DFT (r2SCAN) gives an unsupported 0.78-nm-thick nanosheet with (001) faces, made of tetragonal MoSi2 (molybdenum disilicide) (space group I4/mmm) (6 atomic layers, both faces Si-terminated and cut 1.29 Å above the next Mo layer, with 9.7 F atoms/nm² adsorbed in an ordered layer on the top face) a F height above the topmost atom of the film of 1.60 Å and a shortest F(ads)–Si interatomic distance of 1.60 Å.
DFT (r2SCAN) predicts that an unsupported 1.07-nm-thick nanosheet with (001) faces, made of orthorhombic TiSi2 (titanium disilicide) (space group Fddd) (with a the shortest axis and c the longest, 5 atomic layers, with 5.1 F atoms/nm² adsorbed in an ordered layer on the top face) has a F height above the topmost atom of the film of 1.80 Å and a shortest F(ads)–Ti interatomic distance of 1.80 Å.
DFT (r2SCAN) gives a free-standing 1.86 nm thick (111) film of Cu (space group Fm-3m) (9 atomic layers, with 9 F atoms/nm² adsorbed in an ordered layer on the top face) a F height above the topmost atom of the film of 1.33 Å and a shortest F(ads)–Cu interatomic distance of 1.96 Å.
DFT (r2SCAN) predicts that a free-standing 1.84 nm thick (010) film of NiSi (space group Pnma) (11 atomic layers, with 3.5 F atoms/nm² adsorbed in an ordered layer on the top face) has a F height above the topmost atom of the film of 1.47 Å and a shortest F(ads)–Si interatomic distance of 1.62 Å.
DFT (r2SCAN) predicts that an unsupported 1.18-nm-thick nanosheet with (001) faces, made of tetragonal NbAs (niobium arsenide) (space group I41md) (8 atomic layers, unlike faces with the top one Nb-terminated, with 8.3 F atoms/nm² adsorbed in an ordered layer on the top face) has a F height above the topmost atom of the film of 1.41 Å and a shortest F(ads)–Nb interatomic distance of 2.24 Å.